{"compound": "pristine (0001) facet of Ru", "system": "ordered monolayer of the alkyne C20H38 (R-C≡CH → RCC* + ½ H2, R = octadecyl), grafting density 3.97 molecules/nm², 1 per simulation cell", "method": "optB88-vdW on rev-vdW-DF2 geometries", "remark": "not checked against measurements; noisy by about 0.05 eV", "bare-surface work function Φ_0 [eV]": 5.32}
{"compound": "an isolated pair of neutral Cl and Au atoms", "system": "lowest electronic state found, classical scattering by the repulsive part of the potential, by centre-of-mass energy", "method": "scalar-relativistic MP2", "remark": "not checked against measurements", "transport cross section at 100 eV [Å²]": 4.13, "transport cross section at 300 eV [Å²]": 2.64}
{"compound": "H loss from Ta(NH2)Br3* to give Ta(NH)Br3* and H* on the N-terminated (10-11) facet of epsilon-TaN", "method": "harmonic transition-state theory on RPBE//rev-vdW-DF2", "log10 of the rate constant of the forward reaction in s⁻¹ at 200 °C": 3.4, "log10 of the rate constant of the forward reaction in s⁻¹ at 300 °C": 5.1, "log10 of the rate constant of the forward reaction in s⁻¹ at 400 °C": 6.3, "log10 k_b (s⁻¹ per site, unit coverages) at 300 °C": -3.6}
{"compound": "rearranged F-containing amorphous SiO2 after adsorption of 1.4 HF/nm²", "system": "simulation cell with a 1.45 nm² cross-section parallel to the surface", "method": "r2SCAN+rVV10", "remark": "a rebuilt layer, which a real surface needn't reach; from a provisional projection; one patch of a glass that a learned potential made", "ICOHP_avg,before of retained Si–O back bonds for surface Si that ends up bonded to 1 added F [eV]": -9.04, "⟨ICOHP⟩ of intact Si–O backbonds, after modification, surface Si with 1 added F [eV]": -9.20}
{"compound": "m-HfO2(-111) fluorinated to 18.3 F per nm²", "system": "etch step *HfF5 + *O + HF(g) + H2O(g) → *HfF5-F + *O-H + H2O(g) (HF splitting its H-F bond over HfF5 and O, with H2O as the proton's relay), simulation cell with a 1.31 nm² cross-section parallel to the surface", "method": "HSE06-D3(BJ)//r2SCAN+rVV10", "remark": "not checked against measurements; other bonds change too; the product isn't quite the equation's; the surface is metastable, as it has a lower form", "energy of the separated products relative to the separated reactants [eV]": 0.27, "energy of the adsorbed products relative to the separated reactants, before desorption [eV]": -0.49, "E_des(product) [eV]": 0.76}
{"compound": "gas-phase dissociation Bi(OtBu)⁺ → Bi + OtBu⁺ (rearranged)", "method": "ωB97M-V//ωB97X-D3(BJ)", "remark": "not checked against measurements", "dissociation energy at 0 K [eV]": 0.83}
{"compound": "gaseous [InBr3]2", "system": "name: indium tribromide dimer", "method": "ωB97X-D3(BJ)", "E_ZPE [eV]": 0.151, "maximum harmonic wavenumber ν̃_max [1/cm]": 311}
{"compound": "amorphous indium gallium zinc oxide with an atomic ratio of In:Ga:Zn = 3:1:2", "system": "O atom (bonded to 3 In and 1 Zn; 3.93 Å from the defect) at an O vacancy holding one H (charge +1; as H on metal; the missing O was bonded to 4 In; nearest metals In at 2.1 Å, In at 2.3 Å, In at 2.3 Å, In at 2.5 Å and Ga at 3.5 Å)", "method": "LAK on r2SCAN geometries", "remark": "such values missed their lab check; a learned potential made the glass", "¹⁷O quadrupolar coupling constant C_Q [MHz]": -2.96}
{"compound": "clean (111) surface of copper", "system": "reaction Hf(NMe2)4 → C8H23HfN4* + H* (by C-H scission; Hf(NMe2)4 = tetrakis(dimethylamido)hafnium) at a full inhibitor layer of methanesulfonic acid (bound by MeSO3H → CH3SO3* + ½ H2; 5.4 per nm²), cell footprint 1.48 nm²", "method": "rev-vdW-DF2//r2SCAN+rVV10", "remark": "not checked against measurements; an inhibitor lifts off the surface, over an unknown barrier; an unconfirmed saddle; includes a rearrangement of the surface; the inhibitors move aside, over an unknown barrier; the reference layer relaxed to a lower form", "ΔE_TS (vs. separated reactants) [eV]": 0.36, "E_TS − E_IS, with the adsorbed state as initial state (IS) [eV]": 0.90}
{"compound": "surface product of Ru(tmm)(CO)3 + O-H* → O-Ru(CO)3(tmm·H)* on a-Ta2O5 with 4.7 OH sites per square nanometer", "system": "H2 adsorbed, 1.27 nm² supercell, gas pressure 10 Pa", "method": "transition-state theory on HSE06-D3(BJ)//r2SCAN+rVV10", "remark": "not checked against measurements; one patch of a glass that a learned potential made; the slab has a lower form", "log10 of the equilibrium fractional coverage by the intact molecule at 250 °C, ignoring reactions": -5.1}
{"compound": "GaInO4Zn", "space_group": "#160", "system": "substitutional Au on the Zn site, ordered cell, defect charge +1, defect density 1e20 cm⁻³, scattering by free carriers not included", "method": "r2SCAN + T-matrix and Boltzmann transport", "remark": "this method missed its lab check on dopants that give free carriers; the real, disordered material conducts heat much less well", "⟨τ_ph-def⁻¹⟩ at 0.5 THz (mass difference only) [ns⁻¹]": 0.022, "⟨τ_ph-def⁻¹⟩ at 1 THz (mass difference only) [ns⁻¹]": 0.48, "⟨τ_ph-def⁻¹⟩ at 1.5 THz (mass difference only) [ns⁻¹]": 4.6, "⟨τ_ph-def⁻¹⟩ at 2 THz (mass difference only) [ns⁻¹]": 65, "⟨τ_ph-def⁻¹⟩ at 3 THz (mass difference only) [ns⁻¹]": 44, "⟨τ_ph-def⁻¹⟩ at 4 THz (mass difference only) [ns⁻¹]": 44}
{"compound": "silicon-rich hydrogenated amorphous silicon nitride (SiN:H) with 13% H", "method": "r2SCAN+rVV10", "remark": "the glass is a bond-switching model", "calculated E_g (tail states included) [eV]": 2.59}
{"compound": "alpha-Ga2O3", "space_group": "R-3c", "system": "interstitial N", "method": "r²SCAN", "remark": "the spin is unsure; a lower state may be missing", "unpaired-electron count n_unp at a net charge of +5": 0.0, "unpaired-electron count n_unp at a net charge of +3": 0.0, "unpaired-electron count n_unp at a net charge of +1": 2, "unpaired-electron count n_unp at a net charge of 0": 1, "unpaired-electron count n_unp at a net charge of -1": 0.0, "on-site magnetic moment of N in the +1 charge state, integrated over the PAW sphere [Bohr magnetons]": 0.84}
{"compound": "surface reaction CH2CHCH2O_ads → CH2CHCH2_ads + O_ads on single-crystal Rh(111)", "method": "harmonic transition-state theory on RPBE//rev-vdW-DF2", "log10 of the rate constant of the forward reaction in s⁻¹ at 200 °C": 6.6, "log10 of the rate constant of the forward reaction in s⁻¹ at 300 °C": 7.8, "log10 of the rate constant of the forward reaction in s⁻¹ at 400 °C": 8.6, "log10 k_b (s⁻¹ per site, unit coverages) at 300 °C": 0.7}
{"compound": "gas-phase dissociative electron attachment e⁻ + MoCp(CO)2(NO) → MoCp(CO)(NO)⁻ + CO", "method": "r2SCAN-D4//ωB97X-D3(BJ)", "remark": "not checked against measurements", "reaction threshold energy from thermochemistry at 0 K [eV]": 0.87}
{"compound": "gas-phase reaction e + WCl4(OH) → OH⁺ + WCl4 + 2e", "method": "B2GP-PLYP-D3(BJ)//ωB97X-D3(BJ)", "remark": "not checked against measurements", "reaction threshold energy from thermochemistry at 0 K [eV]": 16.53}
{"compound": "the gas-phase dissociation Hf(OH)3⁻ → Hf(OH)2⁻ + OH", "method": "ωB97M-V//ωB97X-D3(BJ)", "remark": "not checked against measurements", "dissociation energy at 0 K [eV]": 5.67}
{"compound": "4H-CSi", "system": "As–O defect pair (As_Si–O_i), 4H polytype, charge -1, on the Si site with 4 C at 1.88 to 1.89 Å, atom: O with 3 Si at 1.73 to 1.74 Å, part of the defect", "method": "PBEsol ΔSCF on r2SCAN geometries", "remark": "such values missed their lab check", "O 1s BE shift referenced to the oxygen-on-carbon defect with charge +2 [eV]": -4.66}
{"compound": "reaction chd* → cyclo[CH2CHCHCHCHCH]* + H* on Al-terminated Al3Ti(110)", "system": "chd: 1,3-cyclohexadiene", "method": "harmonic transition-state theory on optB88-vdW//rev-vdW-DF2", "remark": "the same calculation in rev-vdW-DF2 missed its lab check on barriers", "log10 of the rate constant of the forward reaction in s⁻¹ at 200 °C": 4.3, "log10 of the rate constant of the forward reaction in s⁻¹ at 300 °C": 5.8, "log10 of the rate constant of the forward reaction in s⁻¹ at 400 °C": 6.9, "log10 k_b (s⁻¹ per site, unit coverages) at 300 °C": 6.2, "log10 of the probability of reaction per surface impingement from the gas at 300 °C": -4.0}
{"compound": "bare amorphous Al2O3 substrate", "system": "surface Al atom (bonded to 3 O; 0.5 Å below the surface's top heavy atom)", "method": "HSE06 ΔSCF on r2SCAN+rVV10 geometries", "remark": "one small patch, and a learned potential made the glass", "Al 2p3/2 binding energy shift relative to the substrate peak [eV]": 0.02}
{"compound": "Zn-doped antipolar orthorhombic Pbca Hf0.5Zr0.5O2 with 3.12% Zn on the cation sites and 1.56% charge-compensating O vacancies on the O sites", "system": "0 GPa, Zr16Hf15ZnO63 quasirandom supercell, single configuration", "method": "HSE06 on r2SCAN+rVV10 geometries", "remark": "not checked against measurements", "ΔE relative to the polar Pca2_1 phase [meV per formula unit]": -5.9}
{"compound": "CCHCHCC on the (110) surface of molybdenum", "method": "r2SCAN+rVV10//rev-vdW-DF2", "remark": "the same calculation in rev-vdW-DF2 missed its lab check", "formation energy with CH4(g) and H2(g) as reference states [eV]": 4.49}
{"compound": "wurtzite GaN", "space_group": "P63mc", "system": "vacancy of N, charge +2, spin 1/2, about C3v symmetry, nucleus: N with 4 Ga at 1.89 to 1.98 Å, 1.89 Å from the atom with the most spin, mean of 6 alike", "method": "PBEsol on HSE06 geometries", "remark": "this charge is never the stable one", "isotropic ¹⁴N hfcc [MHz]": 3.70, "¹⁴N anisotropic hyperfine constant b (A∥ = a + 2b) [MHz]": 1.23, "e²Qq/h (¹⁴N) [MHz]": 0.58, "Voronoi spin population of the atom [electrons]": 0.025}
{"compound": "the reaction Al(C2H5)I* → AlI* + C2H5* on Al-terminated θ-CuAl2(001)", "method": "harmonic transition-state theory on RPBE//rev-vdW-DF2", "log10 of the rate constant of the forward reaction in s⁻¹ at 200 °C": 6.0, "log10 of the rate constant of the forward reaction in s⁻¹ at 300 °C": 7.1, "log10 of the rate constant of the forward reaction in s⁻¹ at 400 °C": 7.8, "log10 k_b (s⁻¹ per site, unit coverages) at 300 °C": 8.7}
{"compound": "La2Ni3", "space_group": "#64", "system": "geometry optimized at the r²SCAN level, axis convention a < c < b", "method": "HSE", "ballistic conductance per unit area across the (001) plane [×10¹⁵ S/m²]": 0.432, "ballistic conductance per unit area across the (100) plane [×10¹⁵ S/m²]": 0.366, "ballistic conductance per unit area across the (010) plane [×10¹⁵ S/m²]": 0.384, "ballistic conductance per unit area across the (110) plane [×10¹⁵ S/m²]": 0.376, "ballistic conductance per unit area across the (101) plane [×10¹⁵ S/m²]": 0.386, "ballistic conductance per unit area across the (011) plane [×10¹⁵ S/m²]": 0.425}
{"compound": "Cl⁻ production by DEA to gas-phase ZrFCl with ZrF as the neutral fragment", "method": "CCSD(T)//ωB97X-D3(BJ)", "remark": "not checked against measurements; a ground state's spin is unsure", "reaction threshold energy from thermochemistry at 0 K [eV]": 1.48}
{"compound": "β-N4Si3", "system": "N antisite on the Si site, net spin moment: 1 μB for charge -4, 0 μB for charge -5", "method": "HSE", "remark": "one charge is never the lowest (negative U); the same atoms are lower as another defect; an unsure charge correction", "transition level ε(−4/−5) measured from the VBM [eV]": 4.71, "transition level ε(−4/−5) measured down from the CBM [eV]": 1.05}
{"compound": "amorphous indium gallium zinc oxide with an atomic ratio of In:Ga:Zn = 1:4:1", "system": "In atom (neighbours O at 2.07, 2.08, 2.12, 2.20 and 2.31 Å; nearest metal Zn at 2.89 Å; 4.87 Å from the defect) at an O vacancy (charge +1; the missing O was bonded to 1 In and 2 Ga; nearest metals Ga at 1.7 Å, In at 2.2 Å, Ga at 2.7 Å, In at 3.4 Å and Ga at 3.4 Å)", "method": "HSE06 on r2SCAN geometries", "remark": "a learned potential made the glass; this form is never the stable one in HSE06", "s-orbital spin population in the atom's PAW sphere [electrons]": 0.002, "p-electron spin moment of the atom within its PAW sphere [electrons]": 0.000, "net spin of d character in the atom's projector augmented-wave sphere [electrons]": 0.000}
{"compound": "stack of α-In2Se3 (fourfold side down), α-In2Se3 (fourfold side down) and α-In2Se3 (fourfold side up) (bottom to top) in AbBcA BcCaB CbAaC stacking", "system": "stacking listed bottom to top, anions in uppercase", "method": "LDA", "remark": "not checked against measurements; rough, as the gap is nearly or fully closed; a negative gap means that bands overlap", "calculated band gap [eV]": -0.10}
{"compound": "gaseous RuF6", "method": "PBE0-D3(BJ)", "spin-state splitting E_BS-singlet − E_triplet [kJ/mol]": 29.0}
{"compound": "single F-for-O substitution in an amorphous oxide with cation composition In:Ga:Zn = 10:1:1", "system": "O position with first-shell In at 2.07, 2.10, 2.16 Å in the undefected host, E_F at the CB minimum, (1/2)F2 and (1/2)O2 as energy references", "method": "DD-PBE0", "remark": "a learned potential made the glass; not checked against measurements; one site in one model", "E_f (q = +1) [eV]": -1.28}
{"compound": "zinc blende BN", "system": "interstitial F, q = -1, n_def = 1 × 10²⁰ cm⁻³, no scattering by free carriers", "method": "HSE06 (partly with r2SCAN force constants) + T-matrix and Boltzmann transport", "remark": "the same calculation in r2SCAN missed its lab check on dopants that give free carriers; the defect's scattering is probably a little low", "phonon heat conductivity at a temperature of 200 K [W/mK]": 715, "phonon heat conductivity at a temperature of 400 K [W/mK]": 302, "phonon heat conductivity at a temperature of 600 K [W/mK]": 244}